Simulation summary

With r2SCAN+D3(BJ), we obtain for a neutral H interstitial in Sr4HfO6 (R-3c) (44-atom cell, from the pure elements) (remark: doubtful: it includes the strain energy of another functional's geometry) a ΔEf of 2.4 eV.
Calculations on neutral antisite Zn on the Pt sublattice (Zn_Pt) (12-fold site) in platinum zinc silicide Pt₇ZnSi₂ (I4/mmm, #139) (vs. pure elements, 30 atoms/cell) with HSE06 (remark: doubtful: it includes the strain energy of another functional's geometry) yield a ΔEf of -0.6 eV.
Calculations on a neutral O-site vacancy (V_O) (site 1 of 2) in Sr₂AlNbO₆ (strontium aluminum niobate) (I4/m, #87) (vs. pure elements, 40 atoms/cell) with HSE06 (remark: doubtful: it includes the strain energy of another functional's geometry) yield a ΔEf of 6.6 eV.
With r2SCAN+SOC, we obtain for a neutral Ir interstitial (Irᵢ) in LaZr₂Ir₂ intermetallic (I4/mmm, #139) (vs. pure elements, 25 atoms/cell) (remark: doubtful: it includes the strain energy of another functional's geometry) a ΔEf of -0.3 eV.
With SCAN, we obtain for a neutral Ni-on-Se antisite in Ni3Bi2Se2 (I213) (28-atom cell, from the pure elements) (remark: doubtful: it includes the strain energy of another functional's geometry) a ΔEf of 2.7 eV.
With r2SCAN+SOC, we obtain for a neutral La vacancy (next to 6 Te) in La4PoTe3 (Pm-3m) (32-atom cell, from the pure elements) (remark: doubtful: it includes the strain energy of another functional's geometry) a ΔEf of 1.6 eV.
With PET-OMat-S (machine-learned potential), we obtain for a neutral Nb-site vacancy (V_Nb) (next to 1 Al, 12 Fe and 3 Ta) in TaNb₂Fe₈Al intermetallic (P3m1, #156) (vs. pure elements, 36 atoms/cell) a ΔEf of 2.9 eV.
Calculations on neutral antisite Sn on the Pb sublattice (Sn_Pb) in lead tin sulfide PbSn₂S₃ (P-1, #2) (vs. pure elements, 36 atoms/cell) with PBEsol yield a ΔEf of 0.0 eV.
Calculations on a neutral Zr-site vacancy (V_Zr) in LiZrRhPb intermetallic (F-43m, #216) (vs. pure elements, 32 atoms/cell) with HSE06 (remark: doubtful: it includes the strain energy of another functional's geometry) yield a ΔEf of 2.4 eV.
Calculations on neutral antisite Ti on the Ir sublattice (Ti_Ir) in Zr₃Ti₂Ir₃ intermetallic (P6₃/mcm, #193) (vs. pure elements, 32 atoms/cell) with r2SCAN+SOC (remark: doubtful: it includes the strain energy of another functional's geometry) yield a ΔEf of 3.0 eV.
Calculations on a neutral U-site vacancy (V_U) in U₂N₂S (P-3m1, #164) (vs. pure elements, 30 atoms/cell) with PET-OMat-S (machine-learned potential) yield a ΔEf of 4.0 eV.
With PBEsol, we obtain for a neutral Zn-site vacancy (V_Zn) in YPt₂Zn intermetallic (P4/mmm, #123) (vs. pure elements, 32 atoms/cell) a ΔEf of 1.1 eV.
With HSE06, we obtain for a neutral Ag vacancy in Zr6AgIn (Pm-3) (32-atom cell, from the pure elements) (remark: doubtful: it includes the strain energy of another functional's geometry) a ΔEf of 3.2 eV.
Calculations on a neutral Co-on-Al antisite (11-fold site) in NbCoAl5 (P4/mmm) (28-atom cell, from the pure elements) with TM (remark: doubtful: it includes the strain energy of another functional's geometry) yield a ΔEf of 0.1 eV.
Calculations on neutral H in an interstitial position (Hᵢ) in Ni₃Au₄ intermetallic (I4/mmm, #139) (35-atom supercell, Ni-rich conditions) with PBEsol yield a ΔEf of -0.2 eV.
With PET-MAD-S 1.6 (machine-learned potential), we obtain for a neutral Bi-on-In antisite (site 1 of 3) in In4Bi3 (R-3) (28-atom cell, In-rich) a ΔEf of 0.2 eV.